| Crystal | System | Theory | Remark | Result |
|---|---|---|---|---|
| gas-phase reaction cyclo[C(CH3)(SiCl3)CHCHCHCH] → cyclo[C(CH2)CHCHCHCH] + SiHCl3 | - | optB88-vdW//PBE0-D3(BJ) | the same calculation in ωB97M-V missed its lab check on main-group barriers | single-step activation enthalpy at 298 K 300.3 kJ/mol |
| monoclinic HfO2 | Ti interstitial (Ti(i)) | r²SCAN | the spin is unsure; a lower state may be missing | Ti site-projected magnetic moment inside the PAW augmentation sphere, defect charge +1 0.64 Bohr magnetons; Ti site-projected magnetic moment inside the PAW augmentation sphere, defect charge -1 0.41 Bohr magnetons |
| stack of nitrided SiO2 on the polar faces of 4H-SiC | interface 2, the C face, (000-1), of 4H-SiC against nitrided SiO2 | TASK | one small model of the interface; the same calculation in HSE06 missed its lab check | valence band offset (VBM of 4H-SiC less that of amorphous SiO2) 2.09 eV; conduction band offset (CBM of amorphous SiO2 less that of 4H-SiC) 3.45 eV |
| two-atom system of uncharged Cr and La in free space | screened-to-unscreened ratio of the internuclear potential, for the lowest state found | scalar-relativistic r2SCAN | not checked against measurements; r2SCAN's free La atom has a configuration that isn't the lowest in CCSD(T) | ratio of the interatomic potential to the unscreened nuclear Coulomb repulsion at 1 Å 0.00726; ratio of the interatomic potential to the unscreened nuclear Coulomb repulsion at 1.1 Å 0.00494; ratio of the interatomic potential to the unscreened nuclear Coulomb repulsion at 1.2 Å 0.00338; ratio of the interatomic potential to the unscreened nuclear Coulomb repulsion at 1.3 Å 0.00224; ratio of the interatomic potential to the unscreened nuclear Coulomb repulsion at 1.4 Å 0.00145; ratio of the interatomic potential to the unscreened nuclear Coulomb repulsion at 1.5 Å 0.000895 |
| amorphous form of In2O3 | O atom (bonded to 4 In; 2.96 Å from the defect) at interstitial H (charge +1; as a hydroxyl; nearest metals In at 2.4 Å, In at 2.4 Å, In at 2.8 Å, In at 2.9 Å and In at 3.3 Å) | r²SCAN | such values missed their lab check; a learned potential made the glass | NQCC C_Q for ¹⁷O 4.36 MHz; asymmetry parameter of the nuclear quadrupole interaction 0.22 |
| otherwise H-passivated Si(001)-2×1 surface with non-rebonded SB steps | reaction Br* + H* → HBr(g) (recombinative desorption) at two neighbouring atoms of a step's edge (Ge-Br and Ge-H), lateral cell area of 4.73 nm² | transition-state theory on RPBE//r2SCAN+rVV10 | r2SCAN+rVV10 missed its lab check on barriers; a spin crossing wasn't calculated; a state with two lone dangling bonds may have a lower, spin-polarized form; the products lie above the transition state; the saddle may be that of another motion | log10[k(400 °C)/s⁻¹] 0.0; log10[k(600 °C)/s⁻¹] 3.1; log10[k(800 °C)/s⁻¹] 5.0; log10[k(1000 °C)/s⁻¹] 6.3 |
| gaseous [RhCl(PF3)2]2 | - | PBE0-D3(BJ) | - | Rh-Cl bond length (central atom to ligand) 2.388 Å; Rh-P bond length (central atom to ligand) 2.126 Å; intrinsic atomic orbital (IAO) charge of the central Rh atom -0.01 e; Q_Bader of the central Rh 0.17 e; M–M distance, where M is the central atom 3.537 Å |
| the gas-phase dissociative ionization e⁻ + MgH(NH2) → Mg(NH2)⁺ + H + 2 e⁻ | - | CCSD(T)//ωB97X-D3(BJ) | not checked against measurements | thermochemical reaction threshold ΔE(0 K) 10.07 eV |